Computed values

AgBS2 (space group C2/c, no. 15), (001) surface plane, 6.9 Å thick film by DFT-PBEsol → CBM depth below vacuum 4.05 eV
Fe2Al (space group P-3m1, no. 164), (0001) surface plane, 7.6 Å thick film by DFT-HSE06 (remark: doubtful: it includes the strain energy of another functional's geometry) → γ_surf 2.59 J/m^2
PtNi2, thin (010)-oriented layer, thickness ≈ 11 Å by DFT-PBEsol → total magnetic moment per atom 0.62 μ_B/atom
Ru2Pt2NiAl5 (space group P4/mmm), neutral Al-on-Pt antisite, 40-atom cell, from the pure elements by MACE-MPA-0 (machine-learned potential) → defect formation enthalpy ΔHf 1.93 eV
Cr3Pd2 (space group I4/mmm, no. 139) by DFT-r2SCAN → heat of formation 0.26 eV atom⁻¹
CaNiIn2, thin (001)-oriented layer, thickness ≈ 8 Å by AM05 → DOS within ~0.2 eV of EF 0.698 states/eV per atom
Sc6OsTe2 (space group P-62m, no. 189), I-on-Te substitution (I_Te), 1 out of 6 by DFT-r2SCAN → DOS within ~0.4 eV of EF 0.846 states/eV per atom
Pd4Au4Bi, thin (100)-oriented layer, thickness ≈ 9 Å, indices referred to the ordered cell by DFT-PBEsol → DOS within ~0.2 eV of EF 0.532 states/eV per atom
Ti5Co3 (space group P4/mmm, no. 123), Pd-on-Co substitution (Pd_Co) (13-fold site), 1 out of 12 by r²SCAN+rVV10 (remark: doubtful: it includes the strain energy of another functional's geometry) → substitution energy -0.12 eV
Nb2CuSi2 (space group Immm, no. 71), (010) surface plane, 12.9 Å thick film by r²SCAN+SOC (remark: doubtful: it includes the strain energy of another functional's geometry) → γ_surf 2.24 J/m^2
BaInAs (space group Pnma, no. 62), P-on-As substitution (P_As), 25% P substitution by DFT-HSE06 → DOS within ~0.4 eV of EF 0.145 states/eV per atom
TaNbV2O10 (space group P1, no. 1), neutral O vacancy defect (Va_O) (site 8 of 10), calculated in a cell of 28 atoms by PBEsol+DMFT → largest long-lived d-shell local moment in the paramagnetic state 0.988 Bohr magnetons, maximum instantaneous local moment of a d shell 1.638 Bohr magnetons
γ-titanium monoaluminide (space group P4/mmm, no. 123), Zr-on-Ti substitution (Zr_Ti), 1 out of 16 by DFT-HSE06 → substitution energy 0.09 eV
ordered Ba0.75Sr0.25 (space group P-6m2, no. 187) by DFT-r2SCAN → volume 63.6 Å³ per atom
BaCaO2 (space group Pnma), (010) surface, 9.2 Å film by DFT-HSE06 → calculated direct band gap 2.054 eV
Sr2Ir2Si (space group C2/c, no. 15), (010) surface plane, 9.2 Å thick film by DFT-PBEsol → DOS within ~0.2 eV of EF 0.606 states/eV per atom